Calculated properties

r2SCAN meta-GGA gives HfTaZr2Ge2 (P4mm) a density of 10.07 g/cc, an average nearest-neighbour interatomic distance of 2.705 angstrom, a lattice parameter along the a axis of 3.854 angstrom, a c of 7.628 angstrom and a mean distance between the zirconium site and the 8 closest atoms of 2.794 angstrom. r2SCAN meta-GGA gives MnCo₂ (Fd-3m) a density of 7.822 g/cc, an average nearest-neighbour interatomic distance of 2.485 angstrom, a lattice parameter along the a axis of 6.645 angstrom and a mean distance between the manganese site and the 16 closest atoms of 2.786 angstrom. HSE06 hybrid DFT gives Ca₄BiS₂Cl (I4/mmm) a density of 3.647 g/cc, an average nearest-neighbour interatomic distance of 2.975 angstrom, a lattice parameter along the a axis of 5.979 angstrom, a c of 11.95 angstrom and a mean distance between the bismuth site and the 6 closest atoms of 2.999 angstrom. r2SCAN meta-GGA predicts that Mo₂Si (P-62m) has a density of 8.352 g/cc, an average nearest-neighbour interatomic distance of 2.532 angstrom, a lattice parameter along the a axis of 6.894 angstrom, a c of 3.188 angstrom and a mean radius of the first coordination shell around the molybdenum site of 2.758 angstrom.